Within a learned potential (on structures that it relaxed and DFT didn't), tetragonal KLiTiF5 [P4/nmm, #129] (ion: Li, by: vacancy, directions: 1) is found to have a migration barrier for Li by vacancies along the easiest path, by a learned potential of 0.66 eV.